- Hf3N (R-3c), Ni in an interstitial position (Ni_i): r²SCAN binding energy of one added Ni atom -0.85 eV, volume that one added Ni atom takes up 13.6 Å³, change of the cell's net moment with one Ni atom added 0.00 μB
- Ba2NiUO6 (Fm-3m), Ni interstitial (Ni_i): r2SCAN+U binding energy of one added Ni atom -2.61 eV, volume that one added Ni atom takes up 15.8 Å³, change of the cell's net moment with one Ni atom added 0.00 μB
- NiRuS4 (P21/c), Ni interstitial (Ni_i): r²SCAN (remark: with the framework broken) binding energy of one added Ni atom -2.02 eV
- Ni3Si4 (R-3m), interstitial Ni: r²SCAN binding energy of one added Ni atom 0.85 eV, volume that one added Ni atom takes up 8.0 Å³, change of the cell's net moment with one Ni atom added 0.00 μB
- Ti3N2 (R-3c), Ni in an interstitial position (Ni_i): r²SCAN binding energy of one added Ni atom -2.96 eV, volume that one added Ni atom takes up 10.9 Å³, change of the cell's net moment with one Ni atom added 0.00 μB
- Sc11Ge10 (I4/mmm), Ni in an interstitial position (Ni_i): r²SCAN binding energy of one added Ni atom -0.11 eV, volume that one added Ni atom takes up 12.2 Å³, change of the cell's net moment with one Ni atom added 0.00 μB
- Ti5VC5 (C2/m), interstitial Ni: PBEsol binding energy of one added Ni atom -2.48 eV, volume that one added Ni atom takes up 8.8 Å³, change of the cell's net moment with one Ni atom added 0.00 μB
- Mo5C2 (C2/c), Ni in an interstitial position (Ni_i): r²SCAN binding energy of one added Ni atom -2.71 eV, volume that one added Ni atom takes up 12.1 Å³, change of the cell's net moment with one Ni atom added 0.00 μB